MoRh (P4/mmm); r²SCAN; average Bader volume per Mo atom 13.4 Å^3; average Bader volume per Rh atom 15.5 Å^3
MgZnAl14 (Amm2); r²SCAN; average Bader volume per Mg atom 5.7 Å^3; average Bader volume per Zn atom 19.0 Å^3; average Bader volume per Al atom 16.8 Å^3
CsTl5Br6 (C2/m); r²SCAN+rVV10; average Bader volume per Cs atom 38.6 Å^3; average Bader volume per Tl atom 33.6 Å^3; average Bader volume per Br atom 40.5 Å^3
La3Au2Al7 (R-3m); r²SCAN; average Bader volume per La atom 23.1 Å^3; average Bader volume per Au atom 28.8 Å^3; average Bader volume per Al atom 17.9 Å^3
Ti6FeP2 (P-62m); r²SCAN; average Bader volume per Ti atom 11.4 Å^3; average Bader volume per Fe atom 20.6 Å^3; average Bader volume per P atom 21.6 Å^3
CoIrO4 (Cmmm); r²SCAN+U; average Bader volume per Co atom 8.1 Å^3; average Bader volume per Ir atom 11.1 Å^3; average Bader volume per O atom 10.8 Å^3
Cu11P3 (Amm2); r²SCAN; average Bader volume per Cu atom 10.8 Å^3; average Bader volume per P atom 15.3 Å^3
TiTaC (C2/m); r²SCAN; average Bader volume per Ti atom 10.2 Å^3; average Bader volume per Ta atom 18.0 Å^3; average Bader volume per C atom 11.9 Å^3
CsGeI3 (C2/m); r²SCAN+rVV10; average Bader volume per Cs atom 42.1 Å^3; average Bader volume per Ge atom 18.6 Å^3; average Bader volume per I atom 48.7 Å^3
Pd5PtSb2 (Pbam); r²SCAN; average Bader volume per Pd atom 15.7 Å^3; average Bader volume per Pt atom 18.2 Å^3; average Bader volume per Sb atom 17.0 Å^3
NaBaTaS4 (P21/c); r²SCAN+rVV10; average Bader volume per Na atom 10.1 Å^3; average Bader volume per Ba atom 26.3 Å^3; average Bader volume per Ta atom 14.3 Å^3; average Bader volume per S atom 33.4 Å^3
Zr3Ag5 (P4/mmm); r²SCAN; average Bader volume per Zr atom 20.5 Å^3; average Bader volume per Ag atom 18.8 Å^3
Zr6WIr5 (Immm); r²SCAN; average Bader volume per Zr atom 12.8 Å^3; average Bader volume per W atom 21.3 Å^3; average Bader volume per Ir atom 23.4 Å^3
C13H20O4 (C2); r²SCAN+rVV10; average Bader volume per C atom 7.7 Å^3; average Bader volume per H atom 7.1 Å^3; average Bader volume per O atom 16.2 Å^3
SrPuO3 (Pnma); r²SCAN+U; average Bader volume per Sr atom 17.1 Å^3; average Bader volume per Pu atom 16.1 Å^3; average Bader volume per O atom 15.2 Å^3
Cs2CoNbS4 (P-1); r²SCAN+rVV10; average Bader volume per Cs atom 38.3 Å^3; average Bader volume per Co atom 13.4 Å^3; average Bader volume per Nb atom 14.3 Å^3; average Bader volume per S atom 33.9 Å^3
Cs2TlAsCl6 (P21/c); r²SCAN+rVV10; average Bader volume per Cs atom 40.7 Å^3; average Bader volume per Tl atom 27.8 Å^3; average Bader volume per As atom 13.8 Å^3; average Bader volume per Cl atom 33.0 Å^3
TlCdScF6 (Imma); r²SCAN; average Bader volume per Tl atom 37.1 Å^3; average Bader volume per Cd atom 14.5 Å^3; average Bader volume per Sc atom 8.0 Å^3; average Bader volume per F atom 16.5 Å^3
VMnFe6 (Pm-3); r²SCAN; average Bader volume per V atom 10.6 Å^3; average Bader volume per Mn atom 12.0 Å^3; average Bader volume per Fe atom 12.5 Å^3
Hf3ZrO (Cm); r²SCAN; average Bader volume per Hf atom 21.2 Å^3; average Bader volume per Zr atom 19.6 Å^3; average Bader volume per O atom 9.8 Å^3
ScTi2Ga4 (I4/mmm); r²SCAN; average Bader volume per Sc atom 12.2 Å^3; average Bader volume per Ti atom 11.8 Å^3; average Bader volume per Ga atom 20.5 Å^3
Mg2Ag3Zn (Cmmm); r²SCAN; average Bader volume per Mg atom 6.2 Å^3; average Bader volume per Ag atom 25.4 Å^3; average Bader volume per Zn atom 14.4 Å^3
CsBaCrO4 (P21/m); r²SCAN+U; average Bader volume per Cs atom 37.4 Å^3; average Bader volume per Ba atom 24.9 Å^3; average Bader volume per Cr atom 7.7 Å^3; average Bader volume per O atom 18.2 Å^3
V4FeGe3 (I4/mcm); r²SCAN; average Bader volume per V atom 11.2 Å^3; average Bader volume per Fe atom 12.1 Å^3; average Bader volume per Ge atom 17.9 Å^3
SrBiSb (P21/m); r²SCAN+rVV10; average Bader volume per Sr atom 20.4 Å^3; average Bader volume per Bi atom 38.2 Å^3; average Bader volume per Sb atom 39.3 Å^3
AgBiMo4O14 (I4); r²SCAN; average Bader volume per Ag atom 18.5 Å^3; average Bader volume per Bi atom 16.1 Å^3; average Bader volume per Mo atom 11.7 Å^3; average Bader volume per O atom 17.8 Å^3
TaNbAuC (R3m); r²SCAN; average Bader volume per Ta atom 12.7 Å^3; average Bader volume per Nb atom 13.6 Å^3; average Bader volume per Au atom 22.1 Å^3; average Bader volume per C atom 11.0 Å^3
C11b Zr2Pd; r²SCAN; average Bader volume per Zr atom 17.6 Å^3; average Bader volume per Pd atom 23.5 Å^3
Ti5Ru4Ga (P4/mmm); r²SCAN; average Bader volume per Ti atom 9.6 Å^3; average Bader volume per Ru atom 19.9 Å^3; average Bader volume per Ga atom 18.8 Å^3
NdFe2Ge2 (I4/mmm); r²SCAN; average Bader volume per Nd atom 19.2 Å^3; average Bader volume per Fe atom 14.0 Å^3; average Bader volume per Ge atom 20.3 Å^3
Au3Sb (Cmcm); r²SCAN; average Bader volume per Au atom 19.6 Å^3; average Bader volume per Sb atom 20.4 Å^3
Sr3Ag2 (P4/mbm); r²SCAN; average Bader volume per Sr atom 28.3 Å^3; average Bader volume per Ag atom 44.3 Å^3